Calculated properties

amorphous 1:2:1 indium-gallium-zinc oxide, In atom (neighbours O at 2.08, 2.20, 2.23 and 2.31 Å; nearest metal Ga at 2.91 Å; 1.47 Å from the defect) with the most spin in its sphere at an O vacancy holding one H (charge 0; as H on metal; the missing O was bonded to 1 In and 2 Ga; nearest metals In at 1.5 Å, Ga at 1.8 Å, Zn at 2.3 Å, Ga at 2.8 Å and Zn at 3.7 Å) by LAK on r2SCAN geometries (remark: a learned potential made the glass; this form is never the stable one in HSE06) → s-orbital spin population in the atom's PAW sphere 0.107 electrons, p-projected spin density integrated over the atomic PAW sphere 0.084 electrons, nd↑ − nd↓ in the atom's PAW sphere 0.003 electrons
a-InGaZnO4 model prepared by cooling at 3 K/ps, O atom (neighbours Ga at 1.81 Å (which has 4 O), Ga at 1.91 Å (6 O), In at 2.23 Å (6 O); H at 2.10 Å; 2.1 Å from the defect) at interstitial H (charge 0; as H on metal; nearest metals Zn at 1.7 Å, Ga at 2.2 Å, Ga at 2.7 Å, In at 2.9 Å and Zn at 3.2 Å) by LAK on r2SCAN geometries (remark: a learned potential made the glass; this form is never the stable one in HSE06) → s-orbital spin population in the atom's PAW sphere 0.005 electrons, p-projected spin density integrated over the atomic PAW sphere 0.119 electrons
amorphous 1:3:6 indium-gallium-zinc oxide, H atom (neighbours Ga at 1.59 Å (which has 3 O), Zn at 1.72 Å (4 O); nearest O at 2.29 and 2.48 Å) at an O vacancy holding one H (charge 0; as H on metal; the missing O was bonded to 1 Ga and 3 Zn; nearest metals Zn at 1.6 Å, Zn at 1.7 Å, Zn at 1.8 Å, Zn at 3.5 Å and Zn at 3.5 Å) by r2SCAN (remark: a learned potential made the glass; this form is never the stable one in HSE06) → s-orbital spin population in the atom's PAW sphere 0.004 electrons
non-crystalline Ga2O3, O atom (neighbours Ga at 1.85 Å (which has 4 O), Ga at 1.86 Å (4 O), Ga at 1.99 Å (4 O); 3.24 Å from the defect) at an O vacancy holding two H (charge +1; as one H on metal and a hydroxyl; the missing O was bonded to 3 Ga; nearest metals Ga at 1.9 Å, Ga at 1.9 Å, Ga at 2.5 Å, Ga at 3.3 Å and Ga at 3.5 Å) by r2SCAN (remark: a learned potential made the glass; this form is never the stable one in HSE06) → s-orbital spin population in the atom's PAW sphere 0.016 electrons, p-projected spin density integrated over the atomic PAW sphere 0.059 electrons
a-InGaO (In:Ga = 1:1), In atom (neighbours O at 2.07, 2.10, 2.12, 2.22, 2.33 and 2.40 Å; nearest metal Ga at 2.98 Å; 5.49 Å from the defect) at an O vacancy (charge +1; the missing O was bonded to 2 In and 1 Ga; nearest metals In at 2.0 Å, In at 3.0 Å, Ga at 3.1 Å, Ga at 3.2 Å and Ga at 3.3 Å) by LAK on r2SCAN geometries (remark: a learned potential made the glass; this form is never the stable one in HSE06) → s-orbital spin population in the atom's PAW sphere 0.002 electrons, p-projected spin density integrated over the atomic PAW sphere 0.001 electrons, nd↑ − nd↓ in the atom's PAW sphere 0.001 electrons
amorphous 1:3:2 indium-gallium-zinc oxide, Ga atom (neighbours O at 1.83, 1.85 and 1.86 Å; nearest metal Ga at 3.02 Å; 1.81 Å from the defect) at an O vacancy (charge +1; the missing O was bonded to 2 Ga and 1 Zn; nearest metals Ga at 1.8 Å, Ga at 1.9 Å, Zn at 2.7 Å, Ga at 3.5 Å and Zn at 3.6 Å) by HSE06 on r2SCAN geometries (remark: a learned potential made the glass; this form is never the stable one in HSE06) → s-orbital spin population in the atom's PAW sphere 0.044 electrons, p-projected spin density integrated over the atomic PAW sphere 0.077 electrons, nd↑ − nd↓ in the atom's PAW sphere 0.013 electrons
amorphous 1:1:2 indium-gallium-zinc oxide, Zn atom (neighbours O at 1.94, 1.97, 1.99 and 2.08 Å; nearest metal Ga at 2.77 Å; 3.69 Å from the defect) at an O vacancy (charge +1; the missing O was bonded to 2 In and 1 Ga; nearest metals Ga at 1.8 Å, In at 2.2 Å, In at 2.2 Å, Ga at 3.3 Å and Ga at 3.5 Å) by LAK on r2SCAN geometries (remark: a learned potential made the glass; it may ionize in a larger cell; this form is never the stable one in HSE06) → s-orbital spin population in the atom's PAW sphere 0.004 electrons, p-projected spin density integrated over the atomic PAW sphere 0.001 electrons, nd↑ − nd↓ in the atom's PAW sphere 0.002 electrons
a-InZnO (In:Zn = 1:2), Zn atom (neighbours O at 1.87, 1.99 and 2.04 Å; nearest metal In at 2.66 Å; 3.06 Å from the defect) at an O vacancy holding one H (charge 0; as H on metal; the missing O was bonded to 3 Zn; nearest metals Zn at 1.6 Å, Zn at 1.7 Å, Zn at 2.8 Å, Zn at 3.1 Å and In at 3.2 Å) by HSE06 on r2SCAN geometries (remark: a learned potential made the glass; this form is never the stable one in HSE06) → s-orbital spin population in the atom's PAW sphere 0.073 electrons, p-projected spin density integrated over the atomic PAW sphere 0.071 electrons, nd↑ − nd↓ in the atom's PAW sphere 0.004 electrons
a-GaZnO (Ga:Zn = 1:1), O atom (neighbours Ga at 1.91 Å (which has 4 O), Ga at 1.93 Å (4 O), Zn at 2.07 Å (4 O), Zn at 2.24 Å (4 O); 2.84 Å from the defect) at an O vacancy (charge +1; the missing O was bonded to 1 Ga and 3 Zn; nearest metals Zn at 1.6 Å, Zn at 1.7 Å, Zn at 2.4 Å, Ga at 3.1 Å and Ga at 3.3 Å) by HSE06 on r2SCAN geometries (remark: a learned potential made the glass; this form is never the stable one in HSE06) → s-orbital spin population in the atom's PAW sphere 0.004 electrons, p-projected spin density integrated over the atomic PAW sphere 0.027 electrons
amorphous 3:1:1 indium-gallium-zinc oxide, In atom (neighbours O at 1.98, 2.04, 2.09 and 2.10 Å; nearest metal In at 3.06 Å; 2.56 Å from the defect) at an O vacancy (charge +1; the missing O was bonded to 4 In; nearest metals In at 2.1 Å, In at 2.2 Å, In at 2.6 Å, In at 2.6 Å and In at 3.7 Å) by LAK on r2SCAN geometries (remark: a learned potential made the glass; the structure isn't a minimum in HSE06; it may ionize in a larger cell; this form is never the stable one in HSE06) → s-orbital spin population in the atom's PAW sphere 0.003 electrons, p-projected spin density integrated over the atomic PAW sphere -0.002 electrons, nd↑ − nd↓ in the atom's PAW sphere 0.000 electrons
amorphous 2:1:2 indium-gallium-zinc oxide, In atom (neighbours O at 2.04, 2.08, 2.13, 2.16 and 2.18 Å; nearest metal Zn at 3.01 Å; 4.5 Å from the defect) at interstitial H (charge 0; as H on metal; nearest metals Zn at 1.7 Å, Ga at 3.0 Å, Zn at 3.4 Å, In at 3.4 Å and In at 3.5 Å) by r2SCAN (remark: a learned potential made the glass; the structure isn't a minimum in HSE06; this form is never the stable one in HSE06) → s-orbital spin population in the atom's PAW sphere -0.001 electrons, p-projected spin density integrated over the atomic PAW sphere 0.000 electrons, nd↑ − nd↓ in the atom's PAW sphere 0.001 electrons
amorphous 5:1:3 indium-gallium-zinc oxide, In atom (neighbours O at 2.06, 2.11, 2.13, 2.14 and 2.33 Å; nearest metal In at 3.16 Å; 5.13 Å from the defect) at an O vacancy (charge +1; the missing O was bonded to 1 Ga and 2 Zn; nearest metals Ga at 1.8 Å, Zn at 2.0 Å, Zn at 2.2 Å, In at 2.9 Å and Ga at 3.4 Å) by LAK on r2SCAN geometries (remark: a learned potential made the glass; this form is never the stable one in HSE06) → s-orbital spin population in the atom's PAW sphere 0.002 electrons, p-projected spin density integrated over the atomic PAW sphere 0.001 electrons, nd↑ − nd↓ in the atom's PAW sphere 0.001 electrons
amorphous 4:2:3 indium-gallium-zinc oxide, In atom (neighbours O at 2.04, 2.04, 2.06 and 2.07 Å; nearest metal Ga at 3.26 Å; 4.85 Å from the defect) at an O vacancy (charge +1; the missing O was bonded to 1 In, 1 Ga and 1 Zn; nearest metals Ga at 1.9 Å, Zn at 2.4 Å, In at 2.5 Å, Zn at 2.9 Å and In at 3.5 Å) by LAK on r2SCAN geometries (remark: a learned potential made the glass; it may ionize in a larger cell; this form is never the stable one in HSE06) → s-orbital spin population in the atom's PAW sphere 0.005 electrons, p-projected spin density integrated over the atomic PAW sphere 0.001 electrons, nd↑ − nd↓ in the atom's PAW sphere 0.001 electrons
amorphous In-Ga-Zn oxide (In:Ga:Zn = 5:1:6), O atom (neighbours Zn at 1.95 Å (which has 4 O), Zn at 1.98 Å (5 O), Zn at 2.03 Å (4 O), In at 2.17 Å (5 O); 2.93 Å from the defect) at an O vacancy (charge +1; the missing O was bonded to 1 In, 1 Ga and 2 Zn; nearest metals Ga at 1.6 Å, In at 2.1 Å, Zn at 2.2 Å, Zn at 2.9 Å and Zn at 2.9 Å) by r2SCAN (remark: a learned potential made the glass; it may ionize in a larger cell; this form is never the stable one in HSE06) → s-orbital spin population in the atom's PAW sphere 0.006 electrons, p-projected spin density integrated over the atomic PAW sphere 0.069 electrons
amorphous 3:1:2 indium-gallium-zinc oxide, In atom (neighbours O at 2.04, 2.09, 2.11, 2.15 and 2.32 Å; nearest metal Zn at 3.16 Å; 5.11 Å from the defect) at an O vacancy (charge +1; the missing O was bonded to 3 In and 1 Zn; nearest metals Zn at 1.7 Å, In at 2.1 Å, In at 2.4 Å, In at 2.7 Å and In at 3.4 Å) by r2SCAN (remark: a learned potential made the glass; it may ionize in a larger cell; this form is never the stable one in HSE06) → s-orbital spin population in the atom's PAW sphere 0.004 electrons, p-projected spin density integrated over the atomic PAW sphere 0.001 electrons, nd↑ − nd↓ in the atom's PAW sphere 0.000 electrons
amorphous Ga-Zn oxide (Ga:Zn = 5:1), O atom (neighbours Ga at 1.90 Å (which has 4 O), Ga at 1.92 Å (4 O), Zn at 2.01 Å (4 O); 2.64 Å from the defect) at an O vacancy (charge +1; the missing O was bonded to 3 Ga; nearest metals Ga at 1.7 Å, Ga at 1.7 Å, Ga at 1.9 Å, Ga at 3.2 Å and Zn at 3.3 Å) by LAK on r2SCAN geometries (remark: a learned potential made the glass; this form is never the stable one in HSE06) → s-orbital spin population in the atom's PAW sphere 0.019 electrons, p-projected spin density integrated over the atomic PAW sphere 0.084 electrons